Crystal  Case  Functional  Remark  Result
α-cristobalite SiO<sub>2</sub>(101) with a surface chlorine density of 4.9 nm⁻²  etch step (*O)2SiCl2 + HCl(g) → (*O)SiCl3 + *OH (HCl breaking the Si-O back bond; once the site has reacted with 1 HCl), 1.63 nm² cell  transition-state theory on HSE06-D3(BJ)//r2SCAN+rVV10 with a CCSD(T) cluster correction  r2SCAN+rVV10 missed its lab check on barriers  log₁₀[r(1 Torr, 25 °C)/s⁻¹] for reaction from the gas phase (r per free site) -27.4; log₁₀[r(1 Torr, 250 °C)/s⁻¹] for reaction from the gas phase (r per free site) -14.9; log₁₀[r(1 Torr, 600 °C)/s⁻¹] for reaction from the gas phase (r per free site) -8.1; log₁₀ of the surface reaction rate constant k (s⁻¹) from the adsorbed state at 25 °C -20.0
hydrogen-terminated germanium (111) with one Ge-H bond per top-layer atom  etch step (*Ge)GeH3 + H2O(g) → *GeH + GeH3(OH)(g) (H2O breaking the last Ge-Ge back bond), 1.25 nm² cell  transition-state theory on HSE06-D3(BJ)//r2SCAN+rVV10 with a CCSD(T) cluster correction  r2SCAN+rVV10 missed its lab check on barriers  log₁₀[r(1 Torr, 25 °C)/s⁻¹] for reaction from the gas phase (r per free site) -28.1; log₁₀[r(1 Torr, 250 °C)/s⁻¹] for reaction from the gas phase (r per free site) -15.3; log₁₀[r(1 Torr, 600 °C)/s⁻¹] for reaction from the gas phase (r per free site) -8.5
chlorine-terminated silicon (111) with one Si-Cl bond per top-layer atom  etch step (*Si)3SiCl + NH3(g) → (*Si)3Si(NH2) + HCl(g) (NH3 replacing Cl), 1.15 nm² cell  transition-state theory on HSE06-D3(BJ)//r2SCAN+rVV10  r2SCAN+rVV10 missed its lab check on barriers  log₁₀[r(1 Torr, 25 °C)/s⁻¹] for reaction from the gas phase (r per free site) -13.1; log₁₀[r(1 Torr, 250 °C)/s⁻¹] for reaction from the gas phase (r per free site) -6.9; log₁₀[r(1 Torr, 600 °C)/s⁻¹] for reaction from the gas phase (r per free site) -3.5; log₁₀ of the surface reaction rate constant k (s⁻¹) from the adsorbed state at 25 °C -6.6